ScNb2Mo (space group Immm) was studied in DFT (r2SCAN), where its electron-phonon coupling parameter equals 1.153 and its electron MFP at 300 K equals 1.838 nm.
Within DFT (r2SCAN), CsTaOBrCl₃ (space group P1, No. 1) (remark: doubtful) is found to have a mh* (harmonic average over directions) of 2.100 m0.
SbSeBr (space group Cmc2₁, No. 36) was studied in HSE06+D3(BJ), where its theoretical VBM–CBM gap equals 1.38 eV. In experiments on SbSeBr (SbSI type, Pnma), the band gap is 1.84 eV.
Within MACE-MPA-0 (machine-learned potential), Sr₄ZnCdP₂As₂ (space group Pm, No. 6) is found to have a cell volume per atom of 29.6 Å³/atom.
Rb₂Sc₂F₄BrCl₃ (space group I4mm, No. 107) was studied in PET-MAD-S 1.6 (machine-learned potential), where its Voigt–Reuss–Hill shear modulus equals 23.05 GPa, its VRH Young's modulus equals 58.70 GPa, its maximum zone-centre phonon frequency ω_max of the modelled cell equals 566.5 cm-1, its excess enthalpy over a mechanical mixture of P4/mmm RbScF₂Cl₂ and P4/mmm RbScF₂Br₂ equals 1.377 meV per atom, its VRH Poisson's ratio equals 0.274 and its polycrystalline longitudinal elastic wave velocity vl equals 4.927 km s⁻¹.
Pb₂SnS₂Te (space group P3̄m1, No. 164) was studied in DFT (PBEsol), where its incompressibility equals 54 GPa.
Within MS0, MgCdGe₂P₄ (space group I4̄, No. 82) is found to have a formation energy from the elements of -0.26 eV atom⁻¹.
Ge₂SeTe (space group R3m, No. 160) (+1.5% strain applied along the [11̄00] axis) was studied in rVV10, where its cell volume per atom equals 28.5 Å³/atom.